First-principles data

Compound; Case; Method; Remark; Si-N bond length (min) [Å]; Distance from Si to its farthest bonded N neighbor [Å]; Bond length between surface Si and adsorbate As [Å]
pristine β-Si₃N₄(0001); "surface Si atom (bonded to 3 N, and to As of the adsorbate; 0.3 Å below the adsorbate-free surface's top heavy atom) beside reacted AsH3 (split into AsH (on N and Si), H (on Si) and H (on N)), 0.67 nm⁻² coverage"; r2SCAN+rVV10; "the surface is metastable, as it has a lower form; other products may be lower"; 1.71; 1.77; 2.25